Relaxed structures from a DFT study of interstitial H at the coincidence interface of NiAl(110) with N-terminated wurtzite AlN(000-1)

They can include metastable forms and reference structures, such as a clean host or a free molecule. Learned potentials proposed many of the starting structures, and made any amorphous part.

A slab (Al98HN44Ni54, net moment 6.8 μB), relaxed in r2SCAN with the first 38 atoms held:
197
Lattice="0 8.0993 0 -11.4542 0 0 0 0 35.66" pbc="T T F"
N -9.78 0.406 13.835
N -4.585 1.871 13.835
N -7.696 2.583 13.781
N -10.831 3.317 13.76
N -2.509 4.079 13.802
N -5.62 4.825 13.829
N -8.712 5.543 13.826
N -0.382 6.274 13.809
N -3.549 7.023 13.772
N -6.683 7.758 13.758
N -1.451 1.138 13.863
Al -2.155 5.847 14.304
Al -3.206 0.655 14.429
Al -6.334 1.389 14.372
Al -9.443 2.183 14.405
Al -10.458 5.036 14.375
Al -5.301 6.611 14.374
Al -1.115 2.923 14.454
Al -4.247 3.633 14.496
Al -7.349 4.309 14.469
Al -8.4 7.311 14.474
Al -0.059 8.02 14.504
Ni -9.267 3.592 16.743
Ni -6.362 7.704 16.664
Ni -3.523 7.71 16.779
Al -7.821 1.606 16.923
Al -4.938 1.633 16.898
Al -2.098 1.623 16.938
Ni -6.432 3.643 16.889
Ni -0.684 3.629 16.87
Ni -3.584 3.658 16.941
Ni -9.199 7.661 16.92
Al -10.706 1.596 16.952
Al -10.674 5.668 17.004
Al -7.819 5.661 16.959
Al -4.978 5.652 16.973
Al -2.094 5.662 17.019
Ni -0.631 7.693 16.954
N -6.326 1.444 6.546
N -4.243 3.665 6.541
N -10.491 5.133 6.515
N -0.078 8.073 6.501
N -3.202 0.723 6.624
N -9.449 2.194 6.629
N -1.124 2.918 6.631
N -7.366 4.394 6.619
N -2.156 5.873 6.64
N -5.283 6.605 6.553
N -8.406 7.347 6.626
Al -9.85 0.407 6.948
Al -1.402 1.105 6.947
Al -4.621 1.936 6.921
Al -5.57 4.859 6.919
Al -0.35 6.331 6.904
Al -6.606 7.797 6.928
Al -7.655 2.587 6.962
Al -10.818 3.434 6.965
Al -2.547 4.087 6.974
Al -8.801 5.559 6.953
Al -3.589 7.039 6.977
N -9.772 0.4 8.892
N -1.465 1.147 8.892
N -4.56 1.859 8.895
N -7.714 2.622 8.901
N -10.828 3.327 8.91
N -2.482 4.087 8.912
N -5.63 4.804 8.892
N -8.729 5.556 8.896
N -0.418 6.29 8.902
N -3.518 7.028 8.921
N -6.675 7.759 8.904
Al -3.197 0.696 9.441
Al -6.317 1.422 9.38
Al -9.447 2.153 9.433
Al -1.121 2.893 9.439
Al -4.247 3.627 9.395
Al -7.361 4.376 9.435
Al -10.489 5.109 9.389
Al -2.142 5.844 9.442
Al -5.292 6.57 9.38
Al -8.406 7.315 9.431
Al -0.08 8.052 9.394
N -6.322 1.446 11.326
N -9.449 2.172 11.346
N -4.25 3.654 11.337
N -10.48 5.123 11.338
N -5.29 6.594 11.326
N -8.425 7.333 11.349
N -0.082 8.081 11.344
N -3.198 0.718 11.366
N -1.13 2.911 11.353
N -7.366 4.388 11.355
N -2.156 5.861 11.37
Al -6.671 7.783 11.837
Al -9.792 0.419 11.903
Al -1.453 1.159 11.92
Al -4.584 1.901 11.886
Al -7.701 2.623 11.862
Al -10.831 3.36 11.855
Al -2.51 4.093 11.883
Al -5.62 4.839 11.889
Al -8.735 5.574 11.894
Al -0.396 6.315 11.871
Al -3.549 7.052 11.851
Ni -9.239 1.586 18.945
Ni -6.389 1.629 18.948
Al -10.669 3.628 18.893
Al -7.841 3.628 18.891
Al -4.981 3.64 18.932
Al -2.097 3.641 18.925
Al -10.669 7.684 18.94
Al -7.789 7.687 18.892
Al -4.976 7.698 18.853
Al -2.122 7.695 18.91
Ni -3.549 1.633 18.978
Ni -0.672 1.609 18.974
Ni -6.404 5.649 19.003
Ni -9.222 5.661 18.996
Ni -3.56 5.67 18.976
Ni -0.651 5.666 18.978
Ni -9.245 3.633 20.933
Ni -0.656 3.638 20.935
Ni -6.389 7.688 20.926
Ni -3.548 7.69 20.931
Al -10.678 1.613 20.959
Al -7.822 1.609 20.962
Al -4.971 1.613 20.965
Al -2.101 1.614 20.97
Ni -6.407 3.638 20.973
Ni -3.537 3.642 20.971
Al -10.678 5.66 20.984
Al -7.826 5.662 21.002
Al -4.967 5.666 20.988
Al -2.097 5.666 20.98
Ni -9.237 7.687 20.973
Ni -0.667 7.69 20.96
Ni -9.254 1.595 22.978
Ni -6.394 1.62 22.973
Ni -3.542 1.62 22.971
Ni -0.654 1.602 22.971
Al -10.675 3.636 22.979
Al -7.846 3.633 22.996
Al -4.974 3.637 22.995
Al -2.074 3.64 22.985
Ni -6.396 5.644 23.008
Ni -3.533 5.649 22.994
Ni -9.265 5.672 23.033
Ni -0.649 5.669 23.007
Al -10.683 7.684 22.989
Al -7.808 7.686 22.998
Al -4.971 7.686 22.986
Al -2.11 7.683 22.985
Al -2.11 1.61 24.948
Al -10.681 1.637 25.008
Al -7.814 1.607 24.99
Al -4.981 1.624 25.014
Ni -9.25 3.634 25.043
Ni -6.439 3.648 25.037
Ni -3.53 3.646 24.986
Ni -0.621 3.633 25.017
Al -7.82 5.672 25.018
Al -4.973 5.67 25.021
Al -2.092 5.675 24.997
Ni -9.262 7.685 25.027
Ni -3.567 7.691 25.026
Ni -0.633 7.685 25.011
Al -10.679 5.628 25.081
Ni -6.389 7.695 25.054
Ni -9.268 1.587 26.927
Ni -0.714 1.634 26.922
Al -2.076 3.668 26.945
Ni -3.5 1.626 26.981
Ni -6.425 1.67 27.028
Al -4.936 3.661 26.976
Ni -9.174 5.712 27.021
Ni -6.437 5.667 27.037
Ni -3.53 5.705 27.022
Ni -0.685 5.696 27.038
Al -2.089 7.708 26.971
Ni -10.631 3.665 27.14
Al -10.631 7.695 27.104
Al -7.826 7.742 27.105
Al -5.035 7.718 27.123
Al -7.94 3.563 27.163
Al -10.768 1.825 28.821
Ni -6.184 3.737 28.898
Ni -3.461 3.683 28.939
Ni -0.867 3.697 28.936
Ni -3.479 7.733 28.909
Ni -0.714 7.742 28.892
Al -4.92 1.66 29.025
Al -10.652 5.525 28.965
Al -2.108 1.596 29.104
Al -7.884 5.438 29.062
Al -4.918 5.728 29.103
Al -2.097 5.781 29.134
H -2.119 3.794 29.953

A slab (Al98HN44Ni54, net moment 5.8 μB), relaxed in r2SCAN with the first 38 atoms held:
197
Lattice="0 8.0993 0 -11.4542 0 0 0 0 35.66" pbc="T T F"
N -9.78 0.406 13.835
N -4.585 1.871 13.835
N -7.696 2.583 13.781
N -10.831 3.317 13.76
N -2.509 4.079 13.802
N -5.62 4.825 13.829
N -8.712 5.543 13.826
N -0.382 6.274 13.809
N -3.549 7.023 13.772
N -6.683 7.758 13.758
N -1.451 1.138 13.863
Al -2.155 5.847 14.304
Al -3.206 0.655 14.429
Al -6.334 1.389 14.372
Al -9.443 2.183 14.405
Al -10.458 5.036 14.375
Al -5.301 6.611 14.374
Al -1.115 2.923 14.454
Al -4.247 3.633 14.496
Al -7.349 4.309 14.469
Al -8.4 7.311 14.474
Al -0.059 8.02 14.504
Ni -9.267 3.592 16.743
Ni -6.362 7.704 16.664
Ni -3.523 7.71 16.779
Al -7.821 1.606 16.923
Al -4.938 1.633 16.898
Al -2.098 1.623 16.938
Ni -6.432 3.643 16.889
Ni -0.684 3.629 16.87
Ni -3.584 3.658 16.941
Ni -9.199 7.661 16.92
Al -10.706 1.596 16.952
Al -10.674 5.668 17.004
Al -7.819 5.661 16.959
Al -4.978 5.652 16.973
Al -2.094 5.662 17.019
Ni -0.631 7.693 16.954
H -4.237 3.669 5.379
N -4.236 3.661 6.401
N -6.321 1.451 6.519
N -1.128 2.923 6.547
N -5.277 6.602 6.522
N -0.084 8.073 6.534
N -3.201 0.728 6.631
N -9.456 2.197 6.628
N -7.363 4.387 6.622
N -10.492 5.14 6.553
N -2.167 5.867 6.646
N -8.4 7.345 6.627
Al -1.398 1.174 6.926
Al -4.637 1.901 6.95
Al -10.878 3.412 6.932
Al -0.367 6.33 6.935
Al -6.591 7.803 6.905
Al -9.841 0.408 6.961
Al -7.653 2.576 6.955
Al -2.468 4.056 6.968
Al -5.593 4.893 6.952
Al -8.789 5.558 6.968
Al -3.595 7.042 6.974
N -9.775 0.398 8.898
N -1.465 1.131 8.896
N -4.553 1.889 8.883
N -7.715 2.62 8.898
N -10.816 3.333 8.908
N -2.523 4.095 8.895
N -5.609 4.786 8.88
N -8.721 5.557 8.903
N -0.42 6.282 8.912
N -3.523 7.036 8.92
N -6.671 7.757 8.899
Al -3.192 0.701 9.438
Al -6.317 1.423 9.368
Al -9.45 2.158 9.431
Al -1.124 2.895 9.384
Al -7.356 4.368 9.433
Al -10.483 5.101 9.395
Al -2.155 5.844 9.439
Al -5.291 6.569 9.376
Al -8.401 7.318 9.431
Al -0.086 8.052 9.402
Al -4.244 3.631 9.461
N -6.318 1.447 11.32
N -9.448 2.171 11.347
N -1.133 2.916 11.329
N -10.478 5.125 11.341
N -5.291 6.589 11.322
N -8.423 7.333 11.349
N -0.082 8.08 11.349
N -3.204 0.72 11.365
N -4.252 3.653 11.365
N -7.361 4.387 11.352
N -2.158 5.86 11.368
Al -10.836 3.358 11.846
Al -3.549 7.052 11.849
Al -6.67 7.783 11.834
Al -9.792 0.419 11.904
Al -1.453 1.165 11.909
Al -4.586 1.896 11.898
Al -7.7 2.621 11.86
Al -2.502 4.093 11.886
Al -5.623 4.842 11.902
Al -8.734 5.574 11.893
Al -0.396 6.315 11.871
Ni -9.24 1.586 18.946
Ni -6.389 1.63 18.948
Al -10.67 3.628 18.893
Al -7.84 3.628 18.891
Al -4.98 3.64 18.932
Al -2.098 3.641 18.926
Al -10.669 7.684 18.941
Al -7.789 7.687 18.893
Al -4.976 7.698 18.853
Al -2.122 7.695 18.911
Ni -3.549 1.633 18.978
Ni -0.672 1.609 18.973
Ni -6.403 5.649 19.004
Ni -9.223 5.662 18.997
Ni -3.56 5.671 18.975
Ni -0.651 5.666 18.977
Ni -9.248 3.633 20.929
Ni -0.658 3.638 20.934
Ni -6.388 7.688 20.927
Ni -3.546 7.69 20.931
Al -10.68 1.613 20.96
Al -7.822 1.609 20.961
Al -4.969 1.613 20.965
Al -2.101 1.614 20.971
Ni -6.405 3.638 20.971
Ni -3.535 3.642 20.97
Al -10.68 5.66 20.986
Al -7.826 5.663 21
Al -4.965 5.666 20.987
Al -2.097 5.666 20.98
Ni -9.239 7.687 20.975
Ni -0.668 7.69 20.959
Ni -9.254 1.597 22.975
Ni -6.393 1.619 22.971
Ni -3.541 1.618 22.976
Ni -0.655 1.602 22.976
Al -10.679 3.636 22.981
Al -7.843 3.634 22.989
Al -4.972 3.637 22.993
Al -2.075 3.641 22.985
Ni -6.396 5.645 23.006
Ni -9.265 5.672 23.029
Ni -3.532 5.652 22.997
Ni -0.65 5.671 23.011
Al -10.682 7.685 22.992
Al -7.809 7.686 23
Al -4.972 7.686 22.987
Al -2.109 7.684 22.986
Al -10.679 1.642 25.008
Al -7.815 1.607 24.989
Al -4.985 1.623 25.012
Al -2.111 1.611 24.951
Ni -9.237 3.635 25.023
Ni -6.437 3.647 25.034
Ni -3.533 3.646 24.987
Ni -0.629 3.636 25.029
Al -7.821 5.673 25.018
Al -4.976 5.672 25.019
Al -2.094 5.677 24.999
Ni -9.261 7.686 25.034
Ni -3.569 7.694 25.028
Ni -0.629 7.688 25.016
Al -10.677 5.626 25.077
Ni -6.394 7.695 25.058
Ni -9.27 1.587 26.932
Ni -0.711 1.636 26.917
Ni -3.509 1.614 26.969
Ni -6.427 1.669 27.029
Al -4.937 3.662 26.974
Al -2.095 3.667 26.963
Ni -9.183 5.715 27.023
Ni -6.439 5.67 27.038
Ni -3.54 5.714 27.007
Ni -0.68 5.694 27.029
Al -2.088 7.707 26.977
Ni -10.608 3.664 27.11
Al -10.638 7.697 27.112
Al -7.828 7.742 27.111
Al -5.035 7.718 27.13
Al -7.94 3.567 27.151
Al -10.779 1.824 28.825
Ni -6.197 3.733 28.889
Ni -3.487 3.685 28.912
Ni -0.831 3.695 28.883
Ni -3.461 7.733 28.909
Ni -0.74 7.74 28.895
Al -4.913 1.663 29.024
Al -10.664 5.524 28.967
Al -7.891 5.432 29.06
Al -4.91 5.719 29.1
Al -2.112 1.65 29.152
Al -2.1 5.724 29.172

A slab (Al98HN44Ni54, net moment 6.8 μB), relaxed in r2SCAN with the first 38 atoms held:
197
Lattice="0 8.0993 0 -11.4542 0 0 0 0 35.66" pbc="T T F"
N -9.78 0.406 13.835
N -4.585 1.871 13.835
N -7.696 2.583 13.781
N -10.831 3.317 13.76
N -2.509 4.079 13.802
N -5.62 4.825 13.829
N -8.712 5.543 13.826
N -0.382 6.274 13.809
N -3.549 7.023 13.772
N -6.683 7.758 13.758
N -1.451 1.138 13.863
Al -2.155 5.847 14.304
Al -3.206 0.655 14.429
Al -6.334 1.389 14.372
Al -9.443 2.183 14.405
Al -10.458 5.036 14.375
Al -5.301 6.611 14.374
Al -1.115 2.923 14.454
Al -4.247 3.633 14.496
Al -7.349 4.309 14.469
Al -8.4 7.311 14.474
Al -0.059 8.02 14.504
Ni -9.267 3.592 16.743
Ni -6.362 7.704 16.664
Ni -3.523 7.71 16.779
Al -7.821 1.606 16.923
Al -4.938 1.633 16.898
Al -2.098 1.623 16.938
Ni -6.432 3.643 16.889
Ni -0.684 3.629 16.87
Ni -3.584 3.658 16.941
Ni -9.199 7.661 16.92
Al -10.706 1.596 16.952
Al -10.674 5.668 17.004
Al -7.819 5.661 16.959
Al -4.978 5.652 16.973
Al -2.094 5.662 17.019
Ni -0.631 7.693 16.954
N -6.326 1.444 6.546
N -4.243 3.665 6.54
N -10.492 5.133 6.515
N -0.078 8.073 6.5
N -3.202 0.723 6.624
N -9.449 2.193 6.629
N -1.124 2.918 6.631
N -7.367 4.394 6.619
N -2.156 5.873 6.64
N -5.283 6.605 6.552
N -8.406 7.347 6.626
Al -9.85 0.407 6.948
Al -1.402 1.105 6.947
Al -4.622 1.937 6.921
Al -5.57 4.859 6.919
Al -0.35 6.331 6.904
Al -6.605 7.797 6.928
Al -7.655 2.588 6.962
Al -10.818 3.434 6.965
Al -2.547 4.087 6.973
Al -8.801 5.558 6.953
Al -3.589 7.039 6.977
N -9.772 0.399 8.892
N -1.465 1.147 8.892
N -4.56 1.859 8.895
N -7.714 2.622 8.901
N -10.828 3.327 8.91
N -2.482 4.088 8.911
N -5.63 4.804 8.892
N -8.729 5.556 8.896
N -0.418 6.29 8.902
N -3.518 7.028 8.92
N -6.676 7.759 8.903
Al -3.197 0.696 9.441
Al -6.317 1.422 9.38
Al -9.447 2.153 9.433
Al -1.122 2.893 9.439
Al -4.247 3.627 9.395
Al -7.361 4.376 9.435
Al -10.489 5.109 9.389
Al -2.142 5.844 9.442
Al -5.292 6.57 9.38
Al -8.406 7.314 9.431
Al -0.08 8.052 9.394
N -6.322 1.446 11.326
N -9.449 2.172 11.346
N -4.25 3.654 11.337
N -10.48 5.123 11.338
N -5.29 6.594 11.326
N -8.425 7.333 11.349
N -0.082 8.081 11.344
N -3.198 0.718 11.366
N -1.13 2.911 11.353
N -7.366 4.388 11.355
N -2.156 5.861 11.37
Al -6.671 7.783 11.837
Al -9.792 0.419 11.903
Al -1.453 1.159 11.92
Al -4.584 1.901 11.886
Al -7.701 2.623 11.862
Al -10.831 3.359 11.855
Al -2.51 4.093 11.883
Al -5.62 4.839 11.889
Al -8.735 5.574 11.894
Al -0.396 6.315 11.871
Al -3.549 7.051 11.851
Ni -9.239 1.588 18.944
Ni -6.388 1.63 18.949
Al -10.67 3.63 18.893
Al -7.84 3.629 18.891
Al -4.98 3.641 18.932
Al -2.098 3.642 18.926
Al -10.669 7.685 18.94
Al -7.788 7.687 18.892
Al -4.975 7.698 18.855
Al -2.123 7.695 18.91
Ni -3.549 1.633 18.978
Ni -0.672 1.611 18.971
Ni -6.403 5.649 19.003
Ni -9.223 5.664 18.997
Ni -3.561 5.671 18.975
Ni -0.652 5.668 18.978
Ni -9.247 3.634 20.93
Ni -0.659 3.639 20.935
Ni -6.386 7.688 20.93
Ni -3.547 7.69 20.937
Al -10.68 1.613 20.957
Al -7.82 1.61 20.959
Al -4.968 1.613 20.968
Al -2.103 1.615 20.969
Ni -6.404 3.638 20.971
Ni -3.535 3.642 20.97
Al -10.68 5.66 20.987
Al -7.825 5.662 21.001
Al -4.965 5.666 20.988
Al -2.097 5.665 20.982
Ni -9.237 7.687 20.972
Ni -0.67 7.69 20.955
Ni -9.251 1.593 22.967
Ni -6.393 1.619 22.975
Ni -3.537 1.62 22.982
Ni -0.659 1.598 22.965
Al -10.68 3.633 22.98
Al -7.843 3.633 22.989
Al -4.974 3.638 22.99
Al -2.071 3.641 22.989
Ni -6.395 5.647 23.008
Ni -9.263 5.666 23.034
Ni -3.532 5.653 22.998
Ni -0.65 5.666 23.018
Al -10.683 7.682 22.985
Al -7.807 7.685 22.997
Al -4.97 7.688 22.992
Al -2.11 7.683 22.984
Al -10.682 1.64 24.988
Al -7.82 1.611 24.993
Al -4.987 1.626 25.011
Al -2.1 1.619 24.959
Ni -9.242 3.636 25.023
Ni -3.536 3.65 24.977
Ni -0.618 3.644 25.045
Ni -6.438 3.65 25.029
Al -7.823 5.675 25.026
Al -4.977 5.678 25.02
Al -2.093 5.68 25.006
Ni -9.258 7.687 25.018
Ni -3.559 7.702 25.04
Ni -0.64 7.686 25.001
Al -10.673 5.63 25.08
Ni -6.395 7.7 25.062
Ni -9.297 1.603 26.927
Ni -0.685 1.658 26.925
Ni -3.515 1.618 26.959
Ni -6.427 1.676 27.03
Al -4.938 3.672 26.968
Al -2.103 3.68 26.959
Ni -9.191 5.737 27.039
Ni -6.443 5.683 27.041
Ni -3.542 5.728 27.004
Ni -0.665 5.711 27.044
Al -2.063 7.721 27.003
Al -7.939 3.576 27.147
Ni -10.595 3.665 27.131
Al -10.654 7.707 27.06
Al -5.034 7.726 27.134
Al -7.841 7.761 27.115
Al -10.78 1.777 28.866
Ni -6.194 3.742 28.886
Ni -3.49 3.696 28.907
Ni -0.82 3.679 28.87
Ni -3.448 7.738 28.91
Al -4.912 1.674 29.019
Al -10.658 5.51 28.978
Ni -0.65 7.736 28.968
Al -2.126 1.658 29.118
Al -7.887 5.439 29.064
Al -4.904 5.724 29.098
Al -2.09 5.725 29.163
H -10.941 0.246 29.864

A slab (Al98HN44Ni54, net moment 6.8 μB), relaxed in r2SCAN with the first 38 atoms held:
197
Lattice="0 8.0993 0 -11.4542 0 0 0 0 35.66" pbc="T T F"
N -9.78 0.406 13.835
N -4.585 1.871 13.835
N -7.696 2.583 13.781
N -10.831 3.317 13.76
N -2.509 4.079 13.802
N -5.62 4.825 13.829
N -8.712 5.543 13.826
N -0.382 6.274 13.809
N -3.549 7.023 13.772
N -6.683 7.758 13.758
N -1.451 1.138 13.863
Al -2.155 5.847 14.304
Al -3.206 0.655 14.429
Al -6.334 1.389 14.372
Al -9.443 2.183 14.405
Al -10.458 5.036 14.375
Al -5.301 6.611 14.374
Al -1.115 2.923 14.454
Al -4.247 3.633 14.496
Al -7.349 4.309 14.469
Al -8.4 7.311 14.474
Al -0.059 8.02 14.504
Ni -9.267 3.592 16.743
Ni -6.362 7.704 16.664
Ni -3.523 7.71 16.779
Al -7.821 1.606 16.923
Al -4.938 1.633 16.898
Al -2.098 1.623 16.938
Ni -6.432 3.643 16.889
Ni -0.684 3.629 16.87
Ni -3.584 3.658 16.941
Ni -9.199 7.661 16.92
Al -10.706 1.596 16.952
Al -10.674 5.668 17.004
Al -7.819 5.661 16.959
Al -4.978 5.652 16.973
Al -2.094 5.662 17.019
Ni -0.631 7.693 16.954
N -6.326 1.444 6.546
N -4.243 3.665 6.541
N -10.492 5.133 6.516
N -0.078 8.073 6.5
N -3.202 0.723 6.625
N -9.449 2.194 6.63
N -1.124 2.918 6.631
N -7.367 4.394 6.619
N -2.156 5.873 6.64
N -5.283 6.605 6.553
N -8.406 7.347 6.626
Al -9.849 0.406 6.948
Al -1.402 1.105 6.947
Al -4.622 1.936 6.921
Al -5.57 4.859 6.919
Al -0.35 6.331 6.905
Al -6.606 7.797 6.928
Al -7.655 2.588 6.962
Al -10.819 3.434 6.965
Al -2.546 4.087 6.974
Al -8.8 5.559 6.953
Al -3.589 7.039 6.977
N -9.772 0.4 8.893
N -1.465 1.147 8.892
N -4.56 1.859 8.895
N -7.714 2.622 8.901
N -10.828 3.327 8.91
N -2.482 4.088 8.912
N -5.63 4.804 8.892
N -8.729 5.556 8.896
N -0.418 6.29 8.902
N -3.518 7.028 8.92
N -6.675 7.759 8.903
Al -3.197 0.696 9.441
Al -6.317 1.422 9.38
Al -9.447 2.153 9.433
Al -1.122 2.893 9.439
Al -4.247 3.627 9.395
Al -7.361 4.376 9.434
Al -10.489 5.109 9.389
Al -2.142 5.844 9.442
Al -5.292 6.57 9.38
Al -8.406 7.315 9.431
Al -0.08 8.052 9.394
N -6.322 1.446 11.326
N -9.449 2.172 11.346
N -4.25 3.654 11.337
N -10.48 5.123 11.338
N -5.29 6.594 11.326
N -8.425 7.333 11.349
N -0.082 8.081 11.344
N -3.198 0.718 11.366
N -1.13 2.911 11.353
N -7.366 4.388 11.355
N -2.156 5.861 11.37
Al -6.671 7.783 11.837
Al -9.792 0.419 11.903
Al -1.453 1.159 11.92
Al -4.584 1.901 11.886
Al -7.701 2.623 11.862
Al -10.831 3.36 11.855
Al -2.51 4.093 11.883
Al -5.62 4.839 11.889
Al -8.735 5.574 11.894
Al -0.396 6.315 11.871
Al -3.549 7.052 11.851
Ni -9.24 1.586 18.945
Ni -6.389 1.63 18.949
Al -10.67 3.628 18.893
Al -7.841 3.628 18.891
Al -4.981 3.641 18.932
Al -2.097 3.642 18.926
Al -10.669 7.684 18.94
Al -7.789 7.687 18.892
Al -4.976 7.698 18.853
Al -2.121 7.695 18.91
Ni -3.549 1.633 18.978
Ni -0.671 1.609 18.972
Ni -6.403 5.649 19.005
Ni -9.223 5.662 18.996
Ni -3.56 5.671 18.977
Ni -0.651 5.666 18.977
Ni -9.249 3.634 20.933
Ni -0.656 3.638 20.936
Ni -6.389 7.689 20.928
Ni -3.546 7.69 20.931
Al -10.68 1.613 20.96
Al -7.824 1.609 20.959
Al -4.97 1.614 20.964
Al -2.099 1.614 20.969
Ni -6.407 3.638 20.972
Ni -3.533 3.642 20.97
Al -10.68 5.66 20.987
Al -7.828 5.663 21.001
Al -4.966 5.665 20.988
Al -2.095 5.666 20.98
Ni -9.241 7.688 20.974
Ni -0.666 7.689 20.959
Ni -9.255 1.595 22.977
Ni -6.396 1.62 22.965
Ni -3.538 1.619 22.968
Ni -0.654 1.601 22.976
Al -10.678 3.636 22.984
Al -7.846 3.633 22.991
Al -4.972 3.637 22.994
Al -2.072 3.64 22.986
Ni -6.399 5.642 23.005
Ni -3.529 5.649 22.995
Ni -9.265 5.672 23.034
Ni -0.648 5.67 23.015
Al -10.682 7.684 22.992
Al -7.81 7.685 22.998
Al -4.972 7.685 22.986
Al -2.108 7.683 22.983
Al -10.679 1.639 25.006
Al -7.815 1.608 24.991
Al -4.984 1.626 25.003
Al -2.112 1.612 24.952
Ni -9.242 3.634 25.033
Ni -6.444 3.646 25.029
Ni -3.524 3.647 24.984
Ni -0.625 3.636 25.035
Al -7.818 5.672 25.026
Al -4.976 5.67 25.015
Al -2.095 5.676 25.004
Ni -9.258 7.684 25.034
Ni -6.397 7.696 25.049
Ni -3.567 7.694 25.022
Ni -0.633 7.687 25.012
Al -10.675 5.628 25.083
Ni -9.273 1.589 26.93
Ni -0.709 1.638 26.913
Al -4.942 3.66 26.95
Ni -3.517 1.626 26.977
Ni -6.422 1.674 27.033
Al -2.097 3.67 26.973
Ni -9.176 5.714 27.032
Ni -3.548 5.709 27.025
Ni -0.681 5.697 27.031
Al -2.088 7.71 26.975
Ni -10.611 3.667 27.125
Ni -6.428 5.66 27.056
Al -10.638 7.698 27.11
Al -7.824 7.742 27.112
Al -5.024 7.719 27.087
Al -7.932 3.565 27.165
Al -10.786 1.832 28.825
Ni -3.529 3.703 28.948
Ni -0.85 3.704 28.899
Ni -6.136 3.768 28.934
Ni -0.74 7.748 28.892
Ni -3.468 7.751 28.908
Al -4.94 1.599 28.99
Al -10.667 5.526 28.968
Al -2.113 1.656 29.145
Al -7.892 5.438 29.072
Al -4.929 5.816 29.089
Al -2.103 5.74 29.172
H -4.882 3.351 29.909
